MACE-MPA-0 (machine-learned potential) gives BaSrVSnO6 (No. 156) a minimum optical phonon frequency ω_min at the Γ point (imaginary modes negative) of -123.4 1/cm.
PET-OMat-S (machine-learned potential) gives W4CoNi (No. 166) a minimum optical phonon frequency ω_min at the Γ point (imaginary modes negative) of -51.99 1/cm.
PET-OMAD-S+D3(BJ) (machine-learned potential) gives W2MoSi6 (No. 21) a minimum optical phonon frequency ω_min at the Γ point (imaginary modes negative) of 151.4 1/cm.
DFT (PBE) gives BaAg2ZrTe4 (No. 35) (+3% [100] uniaxial strain, lateral dimensions fixed) a minimum optical phonon frequency ω_min at the Γ point (imaginary modes negative) of 21.59 1/cm.
r2SCAN+rVV10 gives MgCdHgS3 (No. 156) a minimum optical phonon frequency ω_min at the Γ point (imaginary modes negative) of 26.23 1/cm.
PET-MAD-S 1.6 (machine-learned potential) gives Ga2AlAs3 (No. 156) a minimum optical phonon frequency ω_min at the Γ point (imaginary modes negative) of 59.32 1/cm.
PET-OMat-S (machine-learned potential) predicts that Ca2TiMoO6 (No. 123) has a minimum optical phonon frequency ω_min at the Γ point (imaginary modes negative) of -107.6 1/cm.
DFT (PBE) gives zinc metagermanate (No. 148) (in the ZnSnO3 lattice) a minimum optical phonon frequency ω_min at the Γ point (imaginary modes negative) of 37.83 1/cm.
MACE-MPA-0 (machine-learned potential) gives CaNiPCl (No. 119) a minimum optical phonon frequency ω_min at the Γ point (imaginary modes negative) of -213.9 1/cm.
DFT (PBE) predicts that a sheet of Ge2SSe has a minimum optical phonon frequency ω_min at the Γ point (imaginary modes negative) of 76.68 1/cm.
PET-MAD-S 1.6 (machine-learned potential) predicts that ScAuZn (P63/mmc) has a minimum optical phonon frequency ω_min at the Γ point (imaginary modes negative) of 60.67 1/cm.
GFN1-xTB (tight binding) gives AlGa4P3As2 (No. 160) a minimum optical phonon frequency ω_min at the Γ point (imaginary modes negative) of 40.42 1/cm.
DFT (PBEsol) gives ThNi2Ge2 (No. 139) (+0.75% (001) biaxial strain) a minimum optical phonon frequency ω_min at the Γ point (imaginary modes negative) of 23.83 1/cm.
DFT (PBEsol) predicts that HfZrTi4N6 (C2/m) has a minimum optical phonon frequency ω_min at the Γ point (imaginary modes negative) of 144.2 1/cm.
DFT (PBE) predicts that IrRh (No. 123) (-0.75% (001) biaxial strain) has a minimum optical phonon frequency ω_min at the Γ point (imaginary modes negative) of 163.2 1/cm.
DFT-LDA predicts that VRuSi (No. 216) has a minimum optical phonon frequency ω_min at the Γ point (imaginary modes negative) of 210.3 1/cm.
r2SCAN+D3(BJ) predicts that Na4SSe (P4/mmm) (-1% biaxial strain in the (001) plane) has a minimum optical phonon frequency ω_min at the Γ point (imaginary modes negative) of 125.1 1/cm.
PET-OMat-S (machine-learned potential) gives Ga7AlP8 (No. 115) (in the Ga7AlAs8 lattice) a minimum optical phonon frequency ω_min at the Γ point (imaginary modes negative) of 50.11 1/cm.
DFT (PBE) predicts that Pb3SSe2 (No. 164) has a minimum optical phonon frequency ω_min at the Γ point (imaginary modes negative) of 31.48 1/cm.
DFT (PBE) gives ScGaN2 (No. 166) (in the ScInN2 lattice) a minimum optical phonon frequency ω_min at the Γ point (imaginary modes negative) of -90.72 1/cm.
PET-MAD-S 1.6 (machine-learned potential) gives beta-tellurium trioxide (under an applied pressure of 15 GPa) a minimum optical phonon frequency ω_min at the Γ point (imaginary modes negative) of 231.2 1/cm.
EAM (force field) gives CoPd2Fe (No. 123) a minimum optical phonon frequency ω_min at the Γ point (imaginary modes negative) of 135.9 1/cm.
DFT (PBE) gives CoIr2Si6 (I4/mmm) a minimum optical phonon frequency ω_min at the Γ point (imaginary modes negative) of 87.68 1/cm.
DFT (PBE) gives InPS4 (No. 82) (+2% uniaxial strain parallel to [100]) a minimum optical phonon frequency ω_min at the Γ point (imaginary modes negative) of 75.02 1/cm, an average electronic part of the relative permittivity of 5.300 and a long-wavelength index of refraction (isotropic average) of 2.302. In experiments on unstrained InPS4 (I-4), the refractive index is 2.475 (at 546 nm, along c).